Simulation summary

Compound  Space group  measured  Method  Result
Lu2OsPt  Fm-3m  -  DFT-r2SCAN  volumetric mass density 16.08 g cm⁻³; cohesive energy per atom 6.37 eV atom⁻¹; electronic density of states at the Fermi level N(EF) 0.256 per eV per atom
cubic lithium zinc antimonide  -  LiZnSb (GaGeLi type, P63mc): density = 5.222 g/cm³  DFT-r2SCAN  volumetric mass density 5.28 g cm⁻³; cohesive energy per atom 2.32 eV atom⁻¹